Simulation summary

trigonal TaNb$_2$S$_3$Se$_3$ [P3m1] by r2SCAN-L -> N(E) within ~0.2 eV of E$_F$ 0.634 states/eV per atom
rhombohedral CsCuF$_6$ [R-3], on the lattice of CsAuF6 by DFT-PBEsol -> calculated minimum direct energy gap 0.738 eV
Fe3Zn [R-3m], spins alternating (11-20) planes by DFT-r2SCAN -> N(E) within ~0.4 eV of E$_F$ 0.872 states/eV per atom, largest single-site spin moment (m$_{max}$) 2.657 Bohr magnetons, relative energy vs. the run started from ferromagnetic order 226.7 meV per Fe atom
trigonal GaAl$_2$P$_3$ [P3m1], +0.8% uniaxial strain along [0001] by GLLB-SC -> calculated bandgap 2.64 eV
triclinic Zr$_4$Pt$_2$NiPd [P1], P1 order with 56% unlike pairs by DFT-PBEsol -> enthalpy of formation -0.83 eV/atom
monoclinic Hf$_3$SSe$_3$Te$_2$ [Cm], +1.6% biaxial strain in the (100) plane by r2SCAN+D3(BJ) -> longest center-to-vertex distance in the S coordination polyhedron 2.540 Å, ε$_{zz}$ (z normal to the (100) plane) -1.560 %
orthorhombic NbIr$_2$Co [Amm2] by vdW-DF2 -> calculated bandgap 0.00 eV
NiCo4 [I4/mmm] by DFT-r2SCAN -> enthalpy of formation -0.02 eV/atom